DFT results

ordered In0.5Ga0.5S [P-6m2, No. 187], lattice fixed to that of InGaSe2 by HSE06@PBE -> calculated smallest direct gap 1.196 eV